Relaxed structures from a DFT study of interstitial H near the interface of SiO2 on 4H-SiC(11-20)

They can include metastable forms and reference structures, such as a clean host or a free molecule. Learned potentials proposed many of the starting structures, and made any amorphous part.

A periodic cell (C80H5O57Si106, charge -1), relaxed in r2SCAN:
248
Lattice="10.6618 0 0 0 10.0772 0 0.455 0.5969 26.1351" pbc="T T T"
C 8.107 2.116 0.52
Si 2.81 0.158 0.613
C 2.828 2.079 0.57
C 6.422 9.519 0.605
Si 8.12 0.213 0.715
Si 1.02 2.629 0.747
Si 4.573 5.19 0.714
C 4.555 7.079 0.651
Si 6.346 7.622 0.653
Si 6.331 2.723 0.76
C 0.93 4.527 0.769
C 6.336 4.595 0.808
Si 9.921 5.352 0.786
C 10.062 7.221 0.753
C 1.095 9.514 0.757
Si 1.191 7.668 0.877
Si 9.017 2.726 2.133
Si 5.445 0.146 2.153
Si 0.125 0.167 2.221
C 5.458 2.034 2.246
C 0.116 2.051 2.243
Si 3.693 2.665 2.175
C 3.68 4.548 2.23
C 7.268 7.104 2.214
Si 3.718 7.709 2.242
Si 9.046 7.767 2.237
C 3.672 9.613 2.188
C 9.012 9.655 2.228
C 9.022 4.616 2.265
Si 1.906 5.156 2.281
Si 7.244 5.219 2.304
C 1.983 7.026 2.364
Si 2.792 0.16 3.741
C 2.784 2.053 3.726
C 8.124 2.081 3.712
C 6.348 9.609 3.717
Si 8.119 0.188 3.757
Si 1.002 2.673 3.784
Si 6.34 2.675 3.777
C 1.006 4.554 3.808
C 6.339 4.565 3.805
Si 4.567 5.192 3.777
Si 9.899 5.205 3.806
C 4.604 7.092 3.766
C 9.906 7.107 3.785
Si 1.027 7.711 3.817
Si 6.371 7.725 3.761
C 1.018 9.602 3.758
Si 0.117 0.157 5.305
Si 5.449 0.156 5.282
C 0.112 2.048 5.312
C 5.447 2.05 5.306
Si 3.668 2.673 5.286
Si 9 2.683 5.29
C 3.671 4.563 5.308
C 9.002 4.57 5.326
Si 1.897 5.192 5.336
Si 7.226 5.197 5.336
C 1.906 7.088 5.341
C 7.237 7.094 5.307
Si 3.684 7.713 5.301
Si 9.008 7.723 5.319
C 3.673 9.602 5.283
C 8.997 9.615 5.296
Si 8.105 0.159 6.842
C 2.773 2.049 6.821
C 8.104 2.053 6.83
C 4.563 7.087 6.829
Si 6.337 7.713 6.846
C 0.997 9.602 6.843
C 6.329 9.602 6.828
Si 2.776 10.231 6.831
Si 0.995 2.672 6.858
Si 6.326 2.673 6.855
C 1 4.561 6.863
C 6.331 4.562 6.861
Si 4.556 5.192 6.852
Si 9.887 5.196 6.865
C 9.89 7.093 6.853
Si 1.006 7.713 6.867
C 5.431 2.046 8.388
C 10.76 2.049 8.395
Si 3.653 2.668 8.373
Si 8.984 2.673 8.388
C 3.662 4.557 8.381
C 8.993 4.561 8.389
Si 1.886 5.19 8.405
Si 7.217 5.192 8.403
C 1.889 7.087 8.393
C 7.22 7.087 8.383
Si 3.666 7.708 8.365
Si 8.994 7.713 8.393
C 3.655 9.597 8.366
C 8.983 9.602 8.379
Si 5.432 10.227 8.382
Si 10.761 10.232 8.39
C 2.754 2.039 9.893
C 8.086 2.046 9.921
Si 6.309 2.666 9.946
C 0.994 4.557 9.937
C 6.326 4.556 9.935
Si 4.55 5.184 9.926
Si 9.88 5.19 9.931
C 4.554 7.077 9.875
C 9.882 7.085 9.922
Si 0.992 7.71 9.933
Si 6.329 7.706 9.93
C 0.976 9.603 9.926
C 6.309 9.596 9.922
Si 2.756 10.224 9.912
Si 8.085 10.226 9.926
Si 0.979 2.67 9.95
Si 3.631 2.657 11.435
Si 3.662 7.691 11.403
C 3.635 9.582 11.442
C 5.408 2.04 11.484
C 10.732 2.058 11.505
Si 8.962 2.669 11.471
C 3.658 4.537 11.452
C 8.995 4.556 11.457
Si 1.892 5.189 11.48
Si 7.216 5.187 11.482
C 1.882 7.083 11.453
C 7.232 7.082 11.46
Si 8.999 7.71 11.473
C 8.961 9.6 11.457
Si 5.404 10.221 11.477
Si 10.734 10.235 11.476
C 4.6 7.009 12.836
C 2.69 2.011 12.902
C 8.044 2.02 13.001
C 6.339 4.543 13.031
C 1.039 4.598 13.045
Si 4.56 5.141 13.002
Si 9.905 5.212 12.981
C 9.887 7.093 13.009
Si 1.003 7.716 13.012
Si 6.34 7.699 13.016
C 0.941 9.595 13.003
C 6.261 9.595 13.01
Si 2.708 10.209 12.978
Si 8.034 10.195 13.006
Si 0.977 2.701 13.064
Si 6.287 2.658 13.059
Si 3.787 7.649 14.322
Si 3.525 2.559 14.436
C 3.653 9.494 14.441
Si 8.934 2.704 14.453
C 9.002 4.578 14.486
Si 7.248 5.293 14.522
C 2.003 7.178 14.51
C 8.932 9.529 14.485
Si 10.643 10.181 14.521
C 5.305 1.989 14.578
C 10.679 2.002 14.588
C 3.685 4.463 14.578
Si 1.959 5.301 14.596
C 7.187 7.129 14.577
Si 8.938 7.668 14.574
Si 5.387 10.152 14.622
H 8.427 9.893 15.389
H 2.801 2.051 15.616
O 4.669 7.136 15.551
O 0.946 4.997 15.832
O 9.734 6.882 15.827
O 3.011 9.454 15.772
O 5.387 2.657 15.89
O 6.426 4.926 15.886
Si 10 5.276 15.915
O 0.521 9.431 15.866
O 6.019 9.4 15.913
O 8.416 2.308 15.979
O 0.303 2.384 15.999
Si 4.948 4.268 15.98
Si 1.754 8.377 15.95
Si 6.154 7.736 16.276
Si 9.655 2.769 16.951
O 9.583 4.388 17.225
O 7.567 7.868 17.304
O 4.344 4.606 17.427
O 1.675 7.632 17.375
H 5.459 7.254 17.514
O 9.67 2.036 18.361
Si 7.446 8.263 18.857
Si 4.637 4.321 18.976
Si 1.867 7.863 18.957
O 3.455 8.095 19.161
O 6.06 9.092 19.159
O 8.803 9.113 19.152
O 4.048 2.884 19.33
O 6.213 4.287 19.322
O 0.843 9.034 19.436
O 3.892 10.488 19.563
Si 4.58 9.065 19.793
Si 9.421 2.177 19.947
O 3.904 5.406 19.899
O 1.536 6.544 19.854
O 7.437 7.124 20.039
Si 10.066 9.361 20.114
Si 3.391 1.752 20.227
O 1.797 1.992 20.233
O 7.867 2.453 20.259
O 9.942 0.814 20.609
O 10.299 3.349 20.637
Si 6.941 3.709 20.651
Si 2.605 5.754 20.785
Si 1.094 3.034 21.252
O 7.803 4.895 21.3
O 1.912 4.421 21.367
O 4.677 8.726 21.381
Si 7.31 6.417 21.48
O 9.96 8.515 21.479
O 3.78 1.77 21.797
O 5.855 3.283 21.755
O 3.144 6.65 22.029
O 5.796 6.473 22.077
Si 4.526 7.441 22.345
Si 5.054 2.224 22.655
O 1.042 2.364 22.741
O 8.248 7.023 22.654
Si 9.092 8.379 22.818
O 5.964 0.945 22.974
O 8.057 9.579 23.134
Si 7.244 0.661 23.914
O 8.132 2.024 23.932
O 4.493 7.927 23.894
O 4.561 2.904 24.028
O 10.06 3.799 24.048
O 10.17 8.247 24.02
Si 0.879 3.156 24.134
O 2.245 4.038 24.334
O 7.603 4.558 24.431
Si 8.669 3.312 24.745
Si 3.656 3.667 25.108
Si 3.989 8.355 25.358
Si 10.315 8.976 25.433
O 6.501 10.471 25.365
O 4.33 5.096 25.524
Si 7.768 5.793 25.499
O 7.447 7.415 25.452
O 0.979 9.952 25.534
O 3.886 9.994 25.475
O 9.162 10.111 25.536
O 0.778 2.451 25.6
H 6.022 2.878 25.73
O 9.377 5.656 25.685
O 2.495 7.749 25.686
H 1.91 5.526 26.034

A periodic cell (C80H5O57Si106, charge -1), relaxed in r2SCAN:
248
Lattice="10.6618 0 0 0 10.0772 0 0.455 0.5969 26.1351" pbc="T T T"
C 8.122 2.119 0.519
Si 2.822 0.158 0.624
C 2.826 2.079 0.604
C 4.57 7.076 0.649
C 6.439 9.523 0.606
Si 8.14 0.215 0.707
Si 4.59 5.185 0.711
C 10.068 7.226 0.729
Si 6.362 7.628 0.656
Si 1.026 2.633 0.767
Si 6.349 2.728 0.764
C 0.95 4.531 0.772
C 6.357 4.601 0.81
Si 9.94 5.356 0.78
C 1.105 9.515 0.752
Si 1.192 7.671 0.884
Si 9.037 2.731 2.136
Si 0.145 0.172 2.221
Si 5.47 0.151 2.157
Si 3.713 2.669 2.189
C 3.705 4.553 2.232
C 7.291 7.11 2.212
Si 3.741 7.711 2.245
Si 9.067 7.773 2.226
C 3.697 9.615 2.19
C 9.034 9.659 2.221
C 5.48 2.04 2.251
C 0.133 2.055 2.257
C 9.047 4.623 2.261
Si 1.932 5.162 2.282
Si 7.269 5.226 2.304
C 2.003 7.032 2.363
Si 2.825 0.165 3.746
C 2.816 2.057 3.737
C 8.154 2.087 3.715
C 6.381 9.615 3.716
Si 8.151 0.194 3.756
Si 1.034 2.678 3.789
Si 6.373 2.681 3.78
C 1.04 4.56 3.809
C 6.372 4.571 3.805
Si 4.601 5.198 3.778
Si 9.933 5.212 3.802
C 4.636 7.097 3.766
C 9.939 7.114 3.773
Si 1.06 7.718 3.819
Si 6.403 7.731 3.761
C 1.051 9.607 3.755
Si 0.16 0.164 5.305
Si 5.491 0.164 5.284
C 0.153 2.055 5.312
C 5.489 2.057 5.309
Si 3.711 2.679 5.291
Si 9.042 2.69 5.291
C 3.714 4.57 5.309
C 9.045 4.577 5.323
Si 1.939 5.199 5.335
Si 7.268 5.205 5.333
C 1.949 7.095 5.337
C 7.28 7.102 5.301
Si 3.726 7.72 5.305
Si 9.05 7.731 5.313
C 3.716 9.609 5.284
C 9.04 9.622 5.292
Si 2.828 0.162 6.835
Si 8.157 0.168 6.842
C 2.825 2.056 6.823
C 8.155 2.062 6.832
C 4.614 7.095 6.833
C 9.942 7.101 6.844
Si 6.389 7.723 6.842
C 1.05 9.609 6.838
C 6.381 9.611 6.824
Si 1.046 2.68 6.853
Si 6.379 2.681 6.856
C 1.052 4.569 6.862
C 6.382 4.571 6.858
Si 4.608 5.2 6.853
Si 9.938 5.204 6.86
Si 1.058 7.721 6.866
C 0.159 2.057 8.379
C 5.494 2.057 8.388
Si 3.716 2.677 8.371
Si 9.045 2.682 8.391
C 3.721 4.567 8.383
C 9.052 4.571 8.385
Si 1.945 5.199 8.404
Si 7.277 5.201 8.397
C 1.95 7.094 8.389
C 7.281 7.097 8.373
Si 3.726 7.717 8.375
Si 9.056 7.724 8.388
C 3.718 9.605 8.367
C 9.045 9.613 8.375
Si 0.161 10.241 8.386
Si 5.494 10.239 8.38
C 2.827 2.049 9.887
C 8.158 2.059 9.926
Si 1.047 2.677 9.926
Si 6.386 2.677 9.946
C 1.061 4.567 9.936
C 6.391 4.568 9.927
Si 4.617 5.195 9.928
Si 9.945 5.197 9.927
C 4.623 7.088 9.892
C 9.952 7.096 9.914
Si 1.063 7.718 9.93
Si 6.398 7.721 9.917
C 1.048 9.608 9.917
C 6.38 9.609 9.913
Si 2.826 10.233 9.915
Si 8.158 10.244 9.927
C 10.814 2.064 11.448
Si 3.724 2.667 11.424
C 9.064 4.567 11.45
C 7.309 7.096 11.44
Si 3.736 7.702 11.428
C 3.717 9.59 11.447
C 5.497 2.06 11.484
Si 9.035 2.673 11.503
C 3.728 4.551 11.457
Si 1.959 5.194 11.486
Si 7.288 5.195 11.468
C 1.963 7.087 11.451
Si 9.081 7.732 11.463
C 9.037 9.618 11.456
Si 5.483 10.248 11.462
Si 10.815 10.248 11.466
C 2.79 2.022 12.874
C 4.678 7.024 12.897
Si 1.057 2.691 12.989
C 6.398 4.561 13.012
Si 4.619 5.145 13.013
Si 9.975 5.214 12.973
C 9.983 7.102 12.991
Si 1.099 7.725 13.004
Si 6.415 7.734 12.958
C 1.037 9.593 12.987
C 6.343 9.626 12.993
Si 2.795 10.222 12.982
Si 8.129 10.255 13.013
C 8.151 2.062 13.053
Si 6.403 2.674 13.072
C 1.105 4.6 13.054
C 10.836 1.954 14.417
Si 3.57 2.578 14.426
Si 3.875 7.659 14.396
C 9.065 4.62 14.457
Si 7.322 5.281 14.475
C 7.29 7.146 14.502
C 2.093 7.181 14.531
Si 9.057 7.692 14.531
C 3.747 9.501 14.478
C 9.032 9.542 14.475
Si 10.749 10.206 14.502
C 5.359 2.028 14.577
Si 9.165 2.737 14.62
C 3.727 4.485 14.606
Si 1.976 5.297 14.639
Si 5.473 10.212 14.582
H 8.556 9.926 15.386
H 2.827 2.058 15.592
O 10.613 2.689 15.662
O 4.781 7.236 15.73
O 6.448 4.965 15.827
O 9.744 6.923 15.839
O 3.092 9.446 15.811
O 6.216 9.448 15.843
O 8.15 2.392 15.89
O 5.407 2.656 15.916
O 0.959 5.075 15.902
Si 9.995 5.279 15.92
O 0.592 9.445 15.866
Si 4.994 4.264 15.998
Si 6.315 7.801 15.962
Si 1.802 8.383 15.953
O 9.285 4.588 17.204
Si 8.453 3.164 17.299
O 1.688 7.587 17.349
O 6.928 7.467 17.439
O 4.44 4.612 17.47
H 7.163 3.424 17.899
O 9.293 2.236 18.344
Si 1.722 7.796 18.94
Si 7.159 8.122 18.909
Si 4.55 4.274 19.033
O 8.596 8.885 18.957
O 3.307 7.997 19.241
O 5.844 9.053 19.156
O 4.105 2.76 19.302
O 0.634 8.946 19.312
O 6.058 4.422 19.575
O 3.639 10.405 19.618
Si 9.196 2.149 19.938
O 3.612 5.25 19.881
O 1.342 6.516 19.869
Si 4.387 9.019 19.852
Si 9.838 9.24 19.955
Si 3.307 1.744 20.24
O 1.735 2.087 20.231
O 7.222 7.092 20.153
O 9.7 0.699 20.389
O 7.673 2.43 20.419
O 10.126 3.211 20.731
Si 6.822 3.731 20.824
Si 2.395 5.719 20.815
Si 0.95 3.008 21.3
O 7.756 4.889 21.433
O 9.749 8.45 21.362
O 4.581 8.672 21.421
O 1.642 4.458 21.471
Si 7.191 6.386 21.603
O 3.729 1.749 21.8
O 5.739 3.345 21.937
O 3.019 6.618 22.02
O 5.667 6.392 22.163
Si 4.405 7.382 22.378
Si 4.972 2.179 22.715
O 8.129 7.054 22.737
O 1.007 2.299 22.774
Si 9.026 8.391 22.795
O 5.922 0.916 22.972
O 8.039 9.62 23.117
Si 7.213 0.676 23.913
O 8.087 2.045 23.929
O 4.416 7.897 23.907
O 10.169 8.3 23.947
O 4.476 2.765 24.121
O 10.059 3.783 24.051
Si 0.873 3.132 24.153
O 2.237 4.022 24.342
O 7.609 4.572 24.434
Si 8.662 3.315 24.747
Si 3.633 3.648 25.149
Si 3.979 8.352 25.379
Si 10.329 8.984 25.396
O 6.499 10.47 25.37
O 4.345 5.072 25.524
Si 7.787 5.802 25.503
O 7.468 7.424 25.459
O 0.997 9.956 25.522
O 3.891 9.991 25.483
O 9.177 10.12 25.521
O 0.777 2.449 25.627
H 6.038 2.889 25.732
O 9.396 5.657 25.677
O 2.491 7.741 25.701
H 1.929 5.523 26.035

A periodic cell (C80H5O57Si106, charge +1), relaxed in r2SCAN:
248
Lattice="10.6618 0 0 0 10.0772 0 0.455 0.5969 26.1351" pbc="T T T"
C 8.094 2.118 0.521
Si 2.795 0.16 0.621
C 2.813 2.083 0.589
C 6.409 9.524 0.614
Si 8.11 0.216 0.712
Si 4.562 5.192 0.719
C 4.543 7.082 0.659
C 10.04 7.225 0.742
Si 6.334 7.628 0.661
Si 1.01 2.64 0.777
Si 6.32 2.729 0.769
C 0.924 4.535 0.78
C 6.328 4.6 0.815
Si 9.912 5.356 0.784
C 1.076 9.518 0.756
Si 1.165 7.673 0.889
Si 9.012 2.735 2.138
Si 0.117 0.176 2.225
Si 5.438 0.155 2.161
Si 3.689 2.674 2.188
C 3.676 4.557 2.241
C 7.26 7.113 2.221
Si 9.037 7.776 2.234
C 3.665 9.621 2.196
C 9.005 9.663 2.228
C 5.453 2.043 2.259
C 0.11 2.06 2.267
C 9.018 4.625 2.269
Si 1.903 5.168 2.29
Si 7.24 5.229 2.308
Si 3.71 7.717 2.251
C 1.973 7.038 2.373
Si 2.792 0.172 3.748
C 2.786 2.064 3.743
C 8.125 2.093 3.723
C 6.348 9.621 3.726
Si 8.119 0.2 3.758
Si 1.004 2.685 3.797
Si 6.343 2.687 3.783
C 1.008 4.567 3.821
C 6.341 4.577 3.815
Si 4.569 5.204 3.782
Si 9.902 5.218 3.807
C 4.603 7.104 3.777
C 9.906 7.12 3.786
Si 1.027 7.724 3.824
Si 6.37 7.737 3.764
C 1.019 9.614 3.767
Si 0.125 0.173 5.309
Si 5.456 0.172 5.285
C 0.121 2.064 5.331
C 5.456 2.065 5.319
Si 3.678 2.688 5.294
Si 9.009 2.698 5.293
C 3.68 4.578 5.321
C 9.011 4.585 5.335
Si 1.906 5.208 5.34
Si 7.235 5.213 5.336
C 7.245 7.11 5.313
Si 3.691 7.729 5.309
Si 9.015 7.739 5.317
C 3.681 9.618 5.295
C 9.006 9.63 5.302
C 1.914 7.104 5.352
Si 2.792 0.172 6.837
Si 8.12 0.178 6.84
C 2.789 2.067 6.84
C 8.12 2.072 6.843
C 4.577 7.105 6.848
Si 6.351 7.733 6.844
C 6.344 9.621 6.836
Si 1.011 2.691 6.865
Si 6.342 2.692 6.856
C 1.016 4.58 6.878
C 6.346 4.581 6.872
Si 4.572 5.211 6.855
Si 9.903 5.215 6.863
C 9.906 7.111 6.859
Si 1.021 7.732 6.87
C 1.013 9.621 6.855
C 5.453 2.068 8.4
C 10.782 2.07 8.414
Si 3.675 2.69 8.378
Si 9.007 2.695 8.386
C 3.683 4.579 8.398
C 9.014 4.583 8.402
Si 1.909 5.212 8.407
Si 7.239 5.214 8.398
C 1.912 7.108 8.407
C 7.243 7.109 8.387
Si 3.688 7.73 8.378
Si 9.017 7.735 8.388
C 3.678 9.618 8.383
C 9.007 9.624 8.386
Si 5.454 10.251 8.378
Si 10.784 10.254 8.392
C 2.782 2.063 9.914
C 8.114 2.071 9.933
Si 6.337 2.692 9.94
C 6.354 4.581 9.945
Si 4.577 5.209 9.93
Si 9.911 5.215 9.926
C 4.583 7.102 9.91
C 9.915 7.109 9.93
Si 1.025 7.735 9.935
Si 6.357 7.733 9.916
C 1.007 9.626 9.94
C 6.339 9.623 9.926
Si 2.785 10.247 9.92
Si 8.116 10.252 9.918
Si 1.009 2.694 9.952
C 1.023 4.582 9.956
Si 3.663 2.684 11.441
Si 3.698 7.718 11.435
C 5.439 2.072 11.492
C 10.767 2.085 11.525
Si 8.998 2.696 11.463
C 3.691 4.566 11.475
C 9.026 4.583 11.471
Si 1.926 5.216 11.484
Si 7.248 5.215 11.47
C 1.922 7.108 11.473
C 7.272 7.111 11.453
Si 9.04 7.742 11.459
C 3.671 9.608 11.466
C 9 9.628 11.463
Si 5.436 10.256 11.459
Si 10.777 10.261 11.477
C 2.732 2.038 12.931
C 4.641 7.042 12.915
C 8.077 2.056 13.007
Si 6.318 2.693 13.045
C 6.374 4.577 13.036
Si 4.591 5.166 13.012
Si 9.947 5.238 12.966
C 9.945 7.118 13.017
Si 1.07 7.747 13.019
Si 6.374 7.747 12.958
C 0.994 9.622 13.021
C 6.298 9.636 13
Si 2.763 10.235 12.998
Si 8.074 10.234 12.987
Si 1.02 2.729 13.063
C 1.075 4.627 13.072
Si 8.968 2.731 14.439
Si 3.853 7.685 14.414
Si 3.564 2.596 14.453
C 9.027 4.608 14.509
Si 7.262 5.315 14.511
C 7.253 7.17 14.515
Si 9 7.727 14.518
C 3.714 9.526 14.495
C 8.979 9.574 14.476
Si 10.696 10.21 14.514
C 5.352 2.044 14.579
C 10.708 2.034 14.59
C 3.724 4.501 14.608
Si 2.005 5.33 14.61
C 2.066 7.208 14.552
Si 5.442 10.226 14.592
H 8.479 9.938 15.381
H 2.87 2.089 15.653
Si 10.039 5.37 15.829
O 4.753 7.269 15.755
O 3.051 9.489 15.824
O 5.48 2.701 15.891
O 0.956 5.046 15.858
O 6.436 5.014 15.888
O 9.698 6.949 15.863
O 0.55 9.475 15.881
O 6.197 9.476 15.852
O 0.341 2.42 16.023
O 8.433 2.357 15.989
Si 4.985 4.288 16.01
Si 6.288 7.829 15.992
Si 1.78 8.417 15.976
Si 9.685 2.67 16.947
O 9.6 4.443 17.257
O 4.348 4.617 17.443
O 6.951 7.491 17.44
O 1.64 7.603 17.356
H 9.93 4.731 18.126
O 9.672 2.122 18.407
Si 7.157 8.129 18.934
Si 4.551 4.263 19
Si 1.732 7.779 18.958
O 8.606 8.881 18.989
O 3.307 8.014 19.229
O 5.848 9.058 19.151
O 3.976 2.802 19.285
O 6.125 4.276 19.353
O 0.627 8.894 19.372
O 3.682 10.418 19.606
O 1.395 6.426 19.801
O 3.765 5.313 19.915
Si 4.397 9.021 19.863
Si 9.302 2.097 19.999
Si 9.834 9.186 20.029
O 7.202 7.071 20.147
Si 3.285 1.73 20.247
O 7.753 2.427 20.212
O 1.692 1.989 20.25
O 9.709 0.645 20.493
Si 6.849 3.681 20.679
O 10.171 3.223 20.751
Si 2.473 5.697 20.799
Si 1.001 2.972 21.334
O 7.727 4.859 21.327
O 1.756 4.394 21.406
O 9.715 8.37 21.401
O 4.592 8.657 21.421
Si 7.159 6.345 21.6
O 3.704 1.761 21.801
O 5.764 3.252 21.764
O 2.998 6.635 22.01
O 5.635 6.353 22.15
Si 4.398 7.375 22.392
Si 4.978 2.193 22.683
O 8.091 6.992 22.746
O 1.009 2.289 22.802
Si 8.975 8.341 22.838
O 5.899 0.92 22.978
O 7.987 9.578 23.122
Si 7.188 0.661 23.925
O 8.07 2.028 23.921
O 4.403 7.89 23.913
O 4.512 2.883 24.048
O 10.032 3.768 24.043
O 10.125 8.27 23.975
Si 0.848 3.131 24.18
O 2.214 4.02 24.343
O 7.584 4.563 24.433
Si 8.634 3.304 24.749
Si 3.626 3.666 25.133
Si 3.954 8.353 25.386
Si 10.294 8.98 25.413
O 6.468 10.471 25.378
O 4.312 5.094 25.53
Si 7.76 5.795 25.507
O 7.442 7.42 25.464
O 0.959 9.957 25.529
O 3.865 9.992 25.481
O 9.138 10.115 25.522
O 0.747 2.453 25.647
H 6.005 2.884 25.741
O 9.37 5.648 25.681
O 2.465 7.744 25.705
H 1.907 5.529 26.046

A periodic cell (C80H5O57Si106, charge -1), relaxed in r2SCAN:
248
Lattice="10.6618 0 0 0 10.0772 0 0.455 0.5969 26.1351" pbc="T T T"
C 8.102 2.106 0.524
Si 2.803 0.141 0.608
C 2.827 2.065 0.578
C 6.414 9.512 0.616
Si 8.116 0.205 0.714
Si 4.572 5.179 0.713
C 4.549 7.067 0.657
C 10.047 7.212 0.749
Si 6.34 7.616 0.657
Si 1.021 2.622 0.754
Si 6.331 2.717 0.76
C 0.931 4.52 0.775
C 6.338 4.589 0.807
Si 9.919 5.345 0.779
C 1.083 9.502 0.751
Si 1.171 7.659 0.881
Si 9.018 2.722 2.13
Si 5.446 0.142 2.158
Si 0.122 0.164 2.217
Si 3.695 2.659 2.176
C 3.682 4.544 2.237
C 7.266 7.101 2.222
Si 3.716 7.704 2.243
Si 9.043 7.764 2.232
C 3.671 9.608 2.191
C 9.01 9.652 2.233
C 0.118 2.049 2.255
C 5.46 2.031 2.254
C 9.024 4.613 2.266
Si 1.909 5.155 2.281
Si 7.246 5.217 2.299
C 1.979 7.025 2.37
Si 2.796 0.161 3.741
C 2.79 2.053 3.736
C 8.13 2.083 3.719
C 6.352 9.61 3.725
Si 8.123 0.189 3.757
Si 1.008 2.674 3.787
Si 6.347 2.676 3.777
C 1.013 4.556 3.815
C 6.345 4.567 3.809
Si 4.573 5.193 3.777
Si 9.905 5.207 3.803
C 4.606 7.093 3.774
C 9.91 7.109 3.786
Si 1.031 7.713 3.819
Si 6.374 7.726 3.762
C 1.022 9.603 3.762
Si 0.128 0.163 5.305
Si 5.458 0.162 5.283
C 0.123 2.055 5.322
C 5.458 2.056 5.313
Si 3.678 2.678 5.289
Si 9.011 2.689 5.289
C 3.682 4.569 5.316
C 9.013 4.576 5.33
Si 1.907 5.198 5.336
Si 7.236 5.204 5.333
C 1.916 7.094 5.348
C 7.247 7.1 5.311
Si 3.694 7.719 5.306
Si 9.018 7.729 5.317
C 3.682 9.608 5.29
C 9.007 9.621 5.302
Si 2.792 0.164 6.835
Si 8.121 0.17 6.841
C 2.788 2.059 6.832
C 8.119 2.064 6.837
C 4.577 7.098 6.843
Si 6.352 7.725 6.844
C 1.013 9.613 6.85
C 6.344 9.613 6.832
Si 1.01 2.683 6.861
Si 6.341 2.684 6.854
C 1.016 4.572 6.872
C 6.346 4.573 6.866
Si 4.571 5.203 6.855
Si 9.902 5.207 6.863
C 9.906 7.104 6.856
Si 1.022 7.724 6.87
C 5.45 2.062 8.393
C 10.78 2.065 8.405
Si 3.672 2.684 8.377
Si 9.004 2.689 8.387
C 3.681 4.573 8.393
C 9.012 4.578 8.394
Si 1.906 5.206 8.408
Si 7.236 5.207 8.4
C 1.91 7.102 8.402
C 7.24 7.103 8.383
Si 3.686 7.723 8.379
Si 9.016 7.729 8.392
C 3.675 9.612 8.377
C 9.005 9.618 8.383
Si 5.452 10.244 8.378
Si 10.782 10.248 8.392
C 2.777 2.059 9.906
C 8.109 2.067 9.926
Si 6.333 2.688 9.942
C 1.018 4.578 9.947
C 6.349 4.577 9.938
Si 4.573 5.204 9.934
Si 9.905 5.21 9.93
C 4.579 7.098 9.905
C 9.91 7.105 9.925
Si 1.021 7.73 9.939
Si 6.355 7.728 9.921
C 1.002 9.622 9.934
C 6.335 9.618 9.919
Si 2.78 10.243 9.921
Si 8.112 10.248 9.923
Si 1.002 2.69 9.955
Si 3.655 2.683 11.443
C 7.266 7.107 11.449
Si 3.691 7.715 11.438
C 5.432 2.069 11.483
C 10.761 2.083 11.514
Si 8.99 2.694 11.47
C 3.683 4.565 11.469
C 9.022 4.582 11.461
Si 1.916 5.213 11.488
Si 7.244 5.21 11.475
C 1.915 7.107 11.467
Si 9.037 7.738 11.469
C 3.665 9.606 11.458
C 8.993 9.625 11.459
Si 5.43 10.254 11.461
Si 10.769 10.26 11.482
C 2.721 2.041 12.92
C 4.633 7.04 12.907
C 8.071 2.053 12.998
Si 6.318 2.694 13.046
C 6.364 4.576 13.027
Si 4.582 5.163 13.021
Si 9.934 5.237 12.985
C 9.937 7.12 13.01
Si 1.058 7.748 13.026
Si 6.369 7.742 12.968
C 0.982 9.624 13.015
C 6.291 9.634 12.99
Si 2.748 10.237 12.997
Si 8.07 10.233 12.998
Si 1.002 2.73 13.073
C 1.066 4.627 13.057
Si 3.551 2.6 14.45
Si 3.837 7.687 14.409
Si 8.959 2.739 14.454
C 9.019 4.619 14.487
Si 7.269 5.307 14.514
C 2.057 7.213 14.542
C 7.242 7.167 14.515
Si 9.002 7.707 14.544
C 3.7 9.528 14.484
C 8.972 9.563 14.476
Si 10.683 10.222 14.527
C 5.339 2.045 14.566
C 10.703 2.042 14.595
C 3.708 4.503 14.606
Si 1.975 5.334 14.617
Si 5.428 10.227 14.583
H 8.483 9.94 15.384
H 2.85 2.078 15.637
O 4.739 7.268 15.736
O 0.941 5.056 15.836
O 3.045 9.486 15.809
O 6.178 9.478 15.832
O 5.452 2.691 15.882
O 6.412 5.006 15.871
Si 9.996 5.317 15.94
O 9.688 6.928 15.856
O 0.548 9.467 15.87
O 8.425 2.342 15.963
O 0.311 2.439 15.998
Si 4.968 4.282 16.02
Si 6.272 7.832 16
Si 1.771 8.408 15.994
Si 9.652 2.796 16.968
O 9.568 4.421 17.223
O 6.894 7.514 17.45
O 1.661 7.594 17.36
O 4.339 4.582 17.461
O 9.657 2.052 18.345
Si 7.12 8.251 18.916
Si 4.56 4.15 19.005
Si 1.763 7.787 18.98
O 8.403 9.194 18.952
O 5.758 9.116 19.118
O 4.143 2.611 19.183
O 3.385 7.878 19.192
H 9.854 7.505 19.276
O 6.124 4.266 19.363
O 0.878 9.047 19.433
O 3.511 10.308 19.703
O 1.435 6.431 19.824
Si 9.877 8.916 19.843
Si 9.318 1.914 19.93
Si 4.35 8.967 19.865
O 3.663 5.04 19.984
O 7.167 7.179 20.139
Si 3.305 1.708 20.212
O 1.764 2.148 20.198
O 7.768 2.356 20.173
O 9.797 0.486 20.371
Si 6.939 3.654 20.632
O 10.108 3.056 20.784
Si 2.417 5.633 20.826
O 7.783 4.885 21.237
Si 0.948 2.966 21.319
O 9.771 8.416 21.432
O 4.588 8.607 21.427
O 1.57 4.446 21.513
Si 7.197 6.362 21.531
O 3.761 1.822 21.759
O 5.897 3.253 21.794
O 3.042 6.539 22.025
O 5.678 6.311 22.134
Si 4.427 7.308 22.37
Si 5.033 2.216 22.646
O 8.097 6.985 22.728
O 1.044 2.248 22.793
Si 9 8.333 22.795
O 5.888 0.906 22.995
O 7.982 9.539 23.177
Si 7.184 0.635 23.917
O 8.072 2 23.94
O 4.422 7.83 23.911
O 4.543 2.894 24.027
O 10.05 3.742 24.048
O 10.106 8.225 24
Si 0.869 3.097 24.148
O 2.223 4.002 24.353
O 7.597 4.541 24.433
Si 8.648 3.281 24.733
Si 3.645 3.65 25.109
Si 3.964 8.321 25.363
Si 10.296 8.957 25.402
O 6.468 10.468 25.391
O 4.317 5.08 25.534
Si 7.771 5.784 25.488
O 7.449 7.406 25.471
O 0.973 9.925 25.525
O 3.868 9.962 25.475
O 9.162 10.107 25.543
O 0.764 2.428 25.633
H 6.012 2.871 25.737
O 9.379 5.637 25.679
O 2.475 7.719 25.708
H 1.91 5.514 26.038
